First-principles data

Q: What does optPBE-vdW give for magnesium molybdate (space group Cmcm)?
A: The transverse acoustic velocity vT in polycrystalline form is 3.302 km s⁻¹ and the Debye temperature derived from elastic moduli is 457.7 K.

Task: estimate the r²SCAN result for β-tungsten monoboride (space group Cmcm).
Answer: transverse acoustic velocity vT in polycrystalline form 3.657 km s⁻¹ and Debye temperature derived from elastic moduli 554.7 K
As measured, WB (I41/amd) has a Debye temperature of 391 K (calorimetric, low-temperature specific heat).

Task: estimate the GGA-PBEsol result for TiTaSi2 (space group P2/m).
Answer: transverse acoustic velocity vT in polycrystalline form 2.293 km s⁻¹ and Debye temperature derived from elastic moduli 312.3 K

Task: estimate the HISS result for GaBiO4 (space group Cmmm).
Answer: transverse acoustic velocity vT in polycrystalline form 3.430 km s⁻¹ and Debye temperature derived from elastic moduli 507.8 K

Task: estimate the GGA-PBEsol result for BeMg2ZnSeTe3 (space group Amm2).
Answer: transverse acoustic velocity vT in polycrystalline form 2.051 km s⁻¹ and Debye temperature derived from elastic moduli 227.3 K

Q: What does SevenNet-0 (machine-learned potential) give for ordered ZnAl0.5In1.5O4 (space group R-3m)?
A: The transverse acoustic velocity vT in polycrystalline form is 3.037 km s⁻¹ and the Debye temperature derived from elastic moduli is 438.0 K.

Q: What does GGA-PBEsol give for Pb2Mg2SeSTe2 (space group Pm)?
A: The transverse acoustic velocity vT in polycrystalline form is 1.906 km s⁻¹ and the Debye temperature derived from elastic moduli is 212.9 K.

Task: estimate the PET-OMat-S (machine-learned potential) result for MnCoNi10 (space group C2/m).
Answer: transverse acoustic velocity vT in polycrystalline form 3.231 km s⁻¹ and Debye temperature derived from elastic moduli 483.0 K

Q: What does BEEF-vdW give for KGaGe (space group P63/mmc)?
A: The transverse acoustic velocity vT in polycrystalline form is 2.327 km s⁻¹ and the Debye temperature derived from elastic moduli is 245.8 K.

Q: What does MACE-MPA-0 (machine-learned potential) give for V8Cr3W (space group C2/m)?
A: The transverse acoustic velocity vT in polycrystalline form is 2.838 km s⁻¹ and the Debye temperature derived from elastic moduli is 403.3 K.

Task: estimate the r²SCAN result for GaAl2P3 (space group C222).
Answer: transverse acoustic velocity vT in polycrystalline form 4.282 km s⁻¹ and Debye temperature derived from elastic moduli 517.9 K

Task: estimate the GGA-PBEsol result for NbAu (space group Cmme).
Answer: transverse acoustic velocity vT in polycrystalline form 1.604 km s⁻¹ and Debye temperature derived from elastic moduli 209.9 K

Q: What does MACE-MPA-0 (machine-learned potential) give for ordered YScSe1.5S0.5 (space group Pm)?
A: The transverse acoustic velocity vT in polycrystalline form is 3.114 km s⁻¹ and the Debye temperature derived from elastic moduli is 367.9 K.

Q: What does r²SCAN give for TaNi (space group P21/m)?
A: The transverse acoustic velocity vT in polycrystalline form is 2.215 km s⁻¹ and the Debye temperature derived from elastic moduli is 307.5 K.

Task: estimate the PET-OMAD-S (machine-learned potential) result for ZnHg3SSe2Te (space group Pmm2).
Answer: transverse acoustic velocity vT in polycrystalline form 1.407 km s⁻¹ and Debye temperature derived from elastic moduli 156.7 K

Task: estimate the GFN1-xTB (tight binding) result for ordered Sn0.1Si0.9 (space group I-4).
Answer: transverse acoustic velocity vT in polycrystalline form 3.998 km s⁻¹ and Debye temperature derived from elastic moduli 468.6 K

Q: What does GGA-PBEsol give for ZrCo2P2 (space group I4/mmm)?
A: The transverse acoustic velocity vT in polycrystalline form is 3.928 km s⁻¹ and the Debye temperature derived from elastic moduli is 562.5 K.

Task: estimate the PET-OMAD-S (machine-learned potential) result for ordered MgSn0.5Ge0.5As2 (space group I-4).
Answer: transverse acoustic velocity vT in polycrystalline form 2.223 km s⁻¹ and Debye temperature derived from elastic moduli 249.9 K

Q: What does HSE give for Cs4Au2BiSb (space group Amm2)?
A: The transverse acoustic velocity vT in polycrystalline form is 0.857 km s⁻¹ and the Debye temperature derived from elastic moduli is 81.06 K.

Task: estimate the MACE-MPA-0 (machine-learned potential) result for LiAgZnGeTe4 (space group I-4).
Answer: transverse acoustic velocity vT in polycrystalline form 1.461 km s⁻¹ and Debye temperature derived from elastic moduli 155.5 K

Task: estimate the GFN1-xTB (tight binding) result for ZnCdGa4O8 (space group C2/m).
Answer: transverse acoustic velocity vT in polycrystalline form 2.490 km s⁻¹ and Debye temperature derived from elastic moduli 368.3 K

Q: What does GGA-PBEsol give for Cd3PBr2Cl (space group Pm)?
A: The transverse acoustic velocity vT in polycrystalline form is 1.259 km s⁻¹ and the Debye temperature derived from elastic moduli is 132.1 K.

Q: What does PET-OMAD-S (machine-learned potential) give for Ca2SnSeS2 (space group C2)?
A: The transverse acoustic velocity vT in polycrystalline form is 2.842 km s⁻¹ and the Debye temperature derived from elastic moduli is 326.2 K.

Q: What does PET-OMAD-S (machine-learned potential) give for ordered Hf1.5Ti2.5In (space group C2)?
A: The transverse acoustic velocity vT in polycrystalline form is 1.519 km s⁻¹ and the Debye temperature derived from elastic moduli is 191.8 K.

Task: estimate the PET-OMat-S (machine-learned potential) result for BeZnSi2SbP3 (space group P1).
Answer: transverse acoustic velocity vT in polycrystalline form 3.779 km s⁻¹ and Debye temperature derived from elastic moduli 459.3 K

Q: What does PET-OMat-S (machine-learned potential) give for ordered Sc3Al0.5Ga0.5Si2 (space group C2/m)?
A: The transverse acoustic velocity vT in polycrystalline form is 4.057 km s⁻¹ and the Debye temperature derived from elastic moduli is 502.8 K.

Q: What does PET-OMat-S (machine-learned potential) give for Ba4Se3SI4 (space group C2)?
A: The transverse acoustic velocity vT in polycrystalline form is 1.264 km s⁻¹ and the Debye temperature derived from elastic moduli is 122.7 K.

Task: estimate the GGA-PBEsol result for LaAgTe2 (space group P212121).
Answer: transverse acoustic velocity vT in polycrystalline form 1.624 km s⁻¹ and Debye temperature derived from elastic moduli 171.8 K

Task: estimate the MACE-MPA-0 (machine-learned potential) result for Ba4Ga4AlSi3 (space group I-42m).
Answer: transverse acoustic velocity vT in polycrystalline form 1.812 km s⁻¹ and Debye temperature derived from elastic moduli 199.4 K

Q: What does MACE-MPA-0 (machine-learned potential) give for Cu6SeS3 (space group R3)?
A: The transverse acoustic velocity vT in polycrystalline form is 1.899 km s⁻¹ and the Debye temperature derived from elastic moduli is 251.4 K.

Q: What does GGA-PBEsol give for Mg3Zn3S2Te3Se (space group Cm)?
A: The transverse acoustic velocity vT in polycrystalline form is 2.036 km s⁻¹, the Debye temperature derived from elastic moduli is 230.0 K and the hole conductivity effective mass (directional harmonic mean) is 0.500 m_e.

Q: What does HSE give for Cr6PdPtN2 (space group Fm-3m)?
A: The transverse acoustic velocity vT in polycrystalline form is 4.476 km s⁻¹ and the Debye temperature derived from elastic moduli is 665.0 K.